Calculated properties

## breaking of the Ge-O bond in a cluster model of GeO, Ge(OH)-OGeOH, on reaction with OH⁻ in the aqueous phase, 3 further explicit waters, etchant at 1 mol/L, associative path
ωB97M-V/C-PCM//B3LYP-D4 results
remark: this method missed its lab check
ΔG$_{PC}$ relative to isolated reactants (T = 25 °C): -55.4 kJ/mol

## aqueous-phase oxidation of Si(OH)F-Si at its Si-Si bond (edge site, H-passivated Si10 cluster, (100) model) by H$_2$O$_2$ with HF, 3 further explicit waters, etchant at 1 mol/L, its parts already together, an alternative to the lowest path found, multistep oxidation
PBE0-D3(BJ)/SMD//B3LYP-D4 results
remark: this method missed its lab check
overall free-energy barrier ΔG‡ (25 °C, largest climb from the reactants or any earlier minimum): 58.9 kJ/mol

## gaseous VCl3(NEt2), name: trichloro(diethylamido)vanadium
binary-encounter-Bethe (BEB) theory on G0W0 levels//ωB97X-D3(BJ) results
remark: not checked against measurements
total ionization cross section at an incident electron energy of 10 eV: 0.0588 Å²
total ionization cross section at an incident electron energy of 12 eV: 0.560 Å²
total ionization cross section at an incident electron energy of 15 eV: 3.65 Å²
total ionization cross section at an incident electron energy of 20 eV: 9.95 Å²
total ionization cross section at an incident electron energy of 30 eV: 18.8 Å²
total ionization cross section at an incident electron energy of 50 eV: 26.0 Å²

## GaN(10$\bar{1}$0) with every surface Ga capped by one NH$_2$ and every surface N by one H, reaction NH2* + HCOOH → O2CH* + NH3 (surface group's replacement), 0.99 nm² cell
r2SCAN+rVV10 results
remark: not checked against measurements; a barrierless path may exist; a higher saddle may lie on the way; the saddle covers only a later part of the step
energy barrier from the path's initial state: 0.89 eV
barrier height measured from the separated reactants: -0.45 eV

## a Si dangling bond (backed by two Si and one O) near the interface of HfSiO4 on Si(001), 0.6 Å into the Si from interface 2, the lower (001) face of Si against HfSiO4, total charge 0, reaction: Si-H + H2O → Si-OH + H2
r2SCAN+rVV10 results
remark: one path at one site in one model; not checked against measurements
initial state (IS) energy with the noninteracting neutral passivated defect and H$_2$O gas molecule as the reference: -1.00 eV
TS energy vs. isolated neutral passivated site + H$_2$O(g): 0.53 eV
final-state energy minus the summed energies of the separate neutral passivated site and gas-phase H$_2$O molecule: -0.83 eV

## free-standing TiO$_2$ in the rutile structure (P42/mnm, (110) slab, thickness = 6 cation layers), 2×1 cell, bare, doped with 1 Ge for Ti per 38 Å² cell, dopants in the second cation layer
r2SCAN on r2SCAN+rVV10 geometries results
remark: the same calculation in r2SCAN+rVV10 missed its lab check
E$_{seg}$(Ge) vs. slab center, negative means segregation is favored: -0.015 eV per Ge

## wurtzite AlN [P63mc], Li on Al's site next to Si on Al's site, in its lowest form at each charge
HSE results
remark: not checked against measurements
minimum principal component of the elastic dipole tensor for q = 0 (positive = expansive): -3.6 eV
intermediate principal elastic dipole component, charge 0 (sign convention: positive = expansive): 0.3 eV
maximum eigenvalue of the elastic dipole tensor P$_{ij}$ for q = 0 (positive = expansive): 2.1 eV

## bare InP(110), N atom (bonded to 2 C and Hf; one of 2 alike) of intact adsorbed Hf(NMe2)4, coverage 0.68 per nm²
r2SCAN ΔSCF on r2SCAN+rVV10 geometries results
remark: its lab check passed, but had no case like this
N 1s BE (vs. E$_{vac}$ of the adsorbate-free surface, one-point calibration to experiment): 402.90 eV

## tellurium-I, Pd$_\text{i}$ defect
DD-RSH-CAM results
remark: a lower state may be missing; a further charge may be stable; this method missed its lab check
sole stable charge state: 0.00 e

## cassiterite (tin(IV) oxide), Nb$_\text{Sn}$ defect, in its lowest form at each charge
HSE results
remark: not checked against measurements
variation in defect formation energy with Fermi level at the top of the valence band, charge state +1, isotropic volume change of -1.5%: -48 meV
variation in defect formation energy with Fermi level at the top of the valence band, charge state +1, isotropic volume change of +1.5%: 47 meV
E$_{form}$(ε$_{biax}$ = -2%) − E$_{form}$(ε$_{biax}$ = 0), (001) plane, q = +1, E$_F$ = E$_V$: -73 meV
E$_{form}$(ε$_{biax}$ = +2%) − E$_{form}$(ε$_{biax}$ = 0), (001) plane, q = +1, E$_F$ = E$_V$: 48 meV
ΔE^f (q = +1, E$_F$ = E$_v$, σ ∥ [100], ε = -1%): -9 meV
ΔE^f (q = +1, E$_F$ = E$_v$, σ ∥ [100], ε = +1%): 4 meV

## amorphous In-Ga-Zn-O (In:Ga:Zn = 1:1:2), O atom (bonded to 1 In and 2 Ga; 3.73 Å from the defect) at interstitial H (charge +1; as a hydroxyl; nearest metals Ga at 2.5 Å, In at 2.7 Å, Zn at 2.7 Å, Zn at 2.7 Å and Zn at 2.9 Å)
LAK on r2SCAN geometries results
remark: such values missed their lab check; a learned potential made the glass
C_Q(¹⁷O): 4.56 MHz

## TS3, acid (H₃O⁺) hydrolysis of the Si-N bond of SiF₃-NHSi(OH)₃ (SiN_x cluster), aq., 3 further explicit waters, etchant at 1 mol/L, associative path; at this point: H transfer
B3LYP-D4/C-PCM results
Si-N bond distance (bond to the leaving group): 1.794 Å
magnitude of the unstable-mode frequency: 598 cm^-1

## SiO$_2$(101) (α-cristobalite, 4.9 single silanols/nm²), reaction O-Ta(NMe2)4* + N2H4 → O-Ta(NMe2)3(NHNH2)* + HNMe2 (co-reactant's ligand exchange; following O-H* + Ta(NMe2)5 → O-Ta(NMe2)4* + HNMe2; the grafted Ta is bonded to one O of the surface), 1.63 nm² cell
rev-vdW-DF2//r2SCAN+rVV10 results
remark: r2SCAN+rVV10 missed its lab check on barriers; a barrierless path may exist; a higher saddle may lie on the way; the saddle covers only a later part of the step
energy barrier from the path's initial state: 0.01 eV
barrier height measured from the separated reactants: -1.14 eV
largest energy rise from any state to any later state along the reaction coordinate, including product desorption: 0.99 eV

## 4H-carborundum, nearest-neighbor Cl$_\text{C}$–Si$_\text{C}$ pair, 4H polytype, charge +2, spin 1/2, on the hexagonal site of C and the quasi-cubic site of C, about Cs symmetry, nucleus: Si with 4 Si at 2.13 to 2.17 Å, part of the defect, 3.41 Å from the atom with the most spin
HSE results
remark: the isotropic part lacks core polarization
Fermi-contact hyperfine coupling a for silicon-29: 1.16 MHz
b(²⁹Si) (A∥ = a + 2b): -0.15 MHz

## V_OH defect (one H inside an O vacancy) in a-In-Ga-Mg-O with In:Ga:Mg = 1:1:1, Fermi level at the conduction band minimum, against ½O2 and ½H2
HISS results
remark: a learned potential made the glass; not checked against measurements
standard deviation of the defect formation energy across sites (q = +1): 0.51 eV

## CoSi [P213], free-standing 0.62 nm thick (110) film, 12 atomic layers, both faces Si-terminated and cut 0.58 Å above the next Co/Si layer, with 3.7 H atoms/nm² adsorbed in an ordered layer on the top face
r²SCAN results
remark: not checked against measurements; magnetic here, unlike the bulk, perhaps spuriously
[E(slab + n H) − E(slab) − (n/2) E(H$_2$)]/n without ZPE: -0.18 eV